First-principles data

compound	system	theory	remark	result
CH3CH2CH2C on Al-terminated RuAl(100)	-	optB88-vdW//rev-vdW-DF2	the same calculation in rev-vdW-DF2 missed its lab check	E_f (vs. CH4(g), H2(g)) 3.74 eV
one added water molecule (whole or as two hydroxyls) in amorphous Ga-Zn oxide (Ga:Zn = 1:1)	at a site beside a void where it rests at charge 0 as two hydroxyls, with O bonded to Ga at 1.88 Å, Ga at 1.98 Å, and O bonded to Ga at 2.00 Å, Ga at 2.14 Å, Ga at 2.20 Å, Fermi level at the conduction band minimum, against water vapour	DD-PBE0	a learned potential made the glass; not checked against measurements, and a related check on crystals missed; without dispersion; one site in one model	formation energy of the defect in the 0 charge state -0.31 eV
an interstitial O2 molecule in amorphous In-Ga oxide (In:Ga = 2:1)	at a site beside a void where it rests at charge 0 as a triplet O2 molecule, with O bonded to no metal, and O bonded to no metal, Fermi level at the conduction band minimum, against O2 gas	r2SCAN	a learned potential made the glass; not checked against measurements, and a related check on crystals missed; without dispersion; one site in one model	formation energy of the defect in the 0 charge state 0.60 eV; formation energy of the defect in the -1 charge state 0.38 eV
O vacancy near the interface in HfO2/SiO2/Si(001)	2.2 Å into the amorphous SiO2 from interface 4, the lower (001) face of Si against SiO2, at a site bonded to 2 Si, Fermi level at the VBM of Si, against O2 molecules	HSE06	one site in one model; a nearby site is lower; a lower state of another sort isn't counted; not checked against measurements	formation energy, charge state +2 6.22 eV
(CH3)3CN adsorbed on Si-terminated tetragonal MoSi2(112) precovered with 16.9 Si per nm²	1.24 nm² cell	rev-vdW-DF2	this method missed its lab check on clean surfaces; the surface itself rearranges; the layer rearranges into a lower form than its reference	formation energy E_f with respect to gaseous CH4, NH3 and H2 1.40 eV; adsorption energy relative to that on the clean surface (positive = destabilized) -0.30 eV
Co(CO) adsorbed on Co/Si-terminated CoSi2(110)	-	optB88-vdW//rev-vdW-DF2	the same calculation in rev-vdW-DF2 missed its lab check	reaction energy to form it from solid cobalt and gaseous CH4, H2O and H2 0.08 eV
an interstitial N2 molecule in amorphous InGaZnO4 of low density (5.24 g/cm³)	at a site beside a void where it rests at charge 0 as an N2 molecule, with N bonded to no metal, and N bonded to no metal, Fermi level at the conduction band minimum, against N2 gas	HISS	a learned potential made the glass; not checked against measurements; without dispersion; one site in one model	formation energy of the defect in the 0 charge state -0.03 eV
N-doped amorphous Ga-Zn-O (one N_O, Ga:Zn = 2:1)	in place of an O atom that was bonded to Ga at 1.83 and 1.94 Å and Zn at 2.09 Å, Fermi level at the bottom of the conduction band, with 1/2 N2 and 1/2 O2 as references	HISS	a learned potential made the glass; not checked against measurements, and a related check on crystals missed; one site in one model	formation energy of the defect in the -1 charge state 3.34 eV
CH3C(O)NCH/Cu(111)	-	rev-vdW-DF2	this method missed its lab check	energy of formation from CH4(g), NH3(g), H2O(g) and H2(g) 4.60 eV
CH3CH(CH)NC(CH3)O adsorbed on Co(0001)	-	rev-vdW-DF2	this method missed its lab check	energy of formation from CH4(g), NH3(g), H2O(g) and H2(g) 4.20 eV
CH3CH2CH2CH2 adsorbed on Ru/Si-terminated CsCl-type RuSi(110)	-	optB88-vdW//rev-vdW-DF2	the same calculation in rev-vdW-DF2 missed its lab check	E_f (vs. CH4(g), H2(g)) 2.21 eV
CH2NH2/Mo(110)	-	optB88-vdW//rev-vdW-DF2	the same calculation in rev-vdW-DF2 missed its lab check	formation energy E_f with respect to gaseous CH4, NH3 and H2 -0.06 eV
CH3CHC(O)CHCCHCHC/Ru(0001)	-	RPBE//rev-vdW-DF2	the same calculation in rev-vdW-DF2 missed its lab check	formation energy E_f with respect to gaseous CH4, H2O and H2 9.64 eV
(O2)_i in a-In2O3	void-edge site that at charge 0 holds triplet O2 bound end-on to In, O–In = 2.50 Å, distal O not bonded to a metal, Fermi energy at the conduction band bottom, O2 gas as reference	HISS	a learned potential made the glass; not checked against measurements, and a related check on crystals missed; without dispersion; one site in one model	formation energy of the defect in the 0 charge state 0.90 eV; formation energy of the defect in the -1 charge state -0.56 eV
CH3C(CH2)NH on Ni/Si-terminated NiSi(111)	-	RPBE//rev-vdW-DF2	the same calculation in rev-vdW-DF2 missed its lab check	formation energy E_f with respect to gaseous CH4, NH3 and H2 2.66 eV
CN on Co/Si-terminated CoSi(100)	-	r²SCAN+rVV10//rev-vdW-DF2	the same calculation in rev-vdW-DF2 missed its lab check; the slab's lower magnetic state isn't used	formation energy E_f with respect to gaseous CH4, NH3 and H2 2.48 eV